DFT results

Crystal  Case  Functional  ⟨d(B–Ge)⟩ (defect B, 3 neighbors, 64-site cell, 1 k-point) [angstrom]
Ge  substitutional B impurity paired with a substitutional As impurity, trigonal C_3v center with net charge 0, cell parameters taken from experiment  hybrid DFT (HSE06)  2.155